Within GGA-PBEsol, CoIr2Fe in Pmmn (biaxially strained by +1% in the (001) plane) is found to have a cell volume per atom of 12.4 Å3/atom. Within WC, SnZnAg2S4 in Aem2 is found to have a formation enthalpy of -0.38 eV/atom. Within MACE-MPA-0 (machine-learned potential), Ir6FeW in P4/mmm is found to have a cell volume per atom of 14.5 Å3/atom. In2Y4O in P21/m (biaxially strained by -1% in the (001) plane) was studied in MACE-MPA-0 (machine-learned potential), where its cell volume per atom equals 26.1 Å3/atom. Within TPSSh, C4H5F3O3 in P-1 (at 3 GPa) is found to have a theoretical min. direct gap of 6.235 eV. Within GGA-PBEsol, Al4Cu3CoTa4 in Amm2 is found to have a formation enthalpy of -0.25 eV/atom. Within GGA-PBEsol, Hg2CdMgSe4 in R3m (30% unlike-species pairs, R3m ordering) is found to have a cell volume per atom of 28.1 Å3/atom. Fe5GaSi2 in I4/mmm (on the lattice of Fe5GaGe2) was studied in PBEsol+SOC, where its theoretical VBM–CBM gap equals 0.00 eV. AuPTe in Cm (-2.4% uniaxial deformation along [010]) was studied in GGA-PBEsol, where its length of lattice vector a equals 7.342 Å, its lattice constant b equals 3.800 Å, its cell parameter along the c axis equals 4.656 Å, its crystal density equals 9.090 g/cm^3, its mean NN distance equals 2.474 Å and its shortest bond length from Au to its first coordination sphere equals 2.437 Å. Within WC, CoMnGe in I4mm is found to have a total magnetic moment per atom of 0.97 μB/atom. As measured, CoMnGe (TiNiSi type, Pnma) has a saturation moment per atom of 1.29 μB. Within OFR2, GaRhHf in P-62m is found to have a formation enthalpy of -0.84 eV/atom. Within r²SCAN, RbKNaP in P63mc (remark: without LO-TO splitting) is found to have a maximum zone-center phonon frequency (no LO-TO splitting) of 184 cm-1. Within WC, CuCo2Sc4 in R-3m is found to have a formation enthalpy of -0.25 eV/atom. Ga5Mn2 in P4/mbm (biaxially strained by -4.5% in the (001) plane) was studied in r²SCAN, where its length of lattice vector a equals 8.403 Å, its cell parameter along the c axis equals 2.751 Å, its crystal density equals 7.839 g/cm^3, its mean NN distance equals 2.535 Å, its shortest bond length from Mn to its first coordination sphere equals 2.542 Å and its first-shell Mn bond distance (max.) equals 2.751 Å. As measured, unstrained Ga5Mn2 (Mn2Hg5 type, P4/mbm) has a = 8.803, c = 2.694 Å. Within GGA-PBEsol, In3HfRh8 in P3m1 is found to have an electronic DOS in a window of about ±0.4 eV centered on the Fermi energy of 0.877 states/eV per atom. B7P2AsSb4 in R3m was studied in r²SCAN, where its cell volume per atom equals 15.7 Å3/atom. Ca5In4Sn in P4/mmm was studied in r2SCAN-L, where its electronic DOS in a window of about ±0.2 eV centered on the Fermi energy equals 0.480 states/eV per atom. Within GGA-PBEsol, FePt2Ni in P4/mmm is found to have an electronic DOS in a window of about ±0.2 eV centered on the Fermi energy of 0.924 states/eV per atom, a mean Fermi speed of 3.092 10⁵ m/s, a spin polarization around the Fermi energy of -55.09 % and a maximum local spin moment of 3.110 μ_B. Within PET-OMat-S (machine-learned potential), CuRuCaSi2 in I-4m2 (biaxially strained by -1.5% in the (001) plane) is found to have a cell volume per atom of 16.3 Å3/atom. Within GGA-PBEsol, Al2TeSe2 in P1 is found to have a theoretical VBM–CBM gap of 1.90 eV. Within MACE-MPA-0 (machine-learned potential), SnAl4Sb2Se in I-42m is found to have a bulk modulus B0 of 52 GPa. BiInHg2Sr in C2/m (biaxially strained by +2% in the (010) plane) was studied in r²SCAN (remark: doubtful), where its strain energy equals 3.279 meV atom⁻¹. Within r²SCAN, Ni4Nb in I4/m is found to have an electronic DOS in a window of about ±0.2 eV centered on the Fermi energy of 1.150 states/eV per atom, a Voigt–Reuss–Hill shear modulus of 77.47 GPa, an E_Hill of 208.6 GPa, a C11 of 309.9 GPa, a C12 of 173.2 GPa and a C13 of 194.2 GPa. Ni3Mn2CoMo6 in P4mm was studied in GGA-PBEsol, where its formation enthalpy equals 0.07 eV/atom.